First-principles data

Formula	Space group	Theory	Effective mass of electrons [m₀]
KRbSn2O3	R-3m	r2SCAN+D3(BJ)	0.26